{"compound": "(010) Mo2C surface", "space_group": "Pnnm", "system": "t_film = 13.0 Å", "method": "r²SCAN+SOC", "theoretical energy gap [eV]": 0.0, "experiment": "bulk Mo2C (hexagonal, L'3 type, P63/mmc): band gap = 0 eV (a metal, no gap)"}
{"compound": "CoNi5", "space_group": "P4/mmm", "system": "(110) surface, 6.9 Å film", "method": "HSE", "theoretical energy gap [eV]": 0.0}
{"compound": "(10-11) Ti4C surface", "space_group": "R-3m", "system": "t_film = 7.7 Å", "method": "HSE", "theoretical energy gap [eV]": 0.0}
{"compound": "InAl4N2P3", "space_group": "R3m", "system": "(11-20) surface, 3.6 Å film", "method": "HSE", "theoretical energy gap [eV]": 2.8}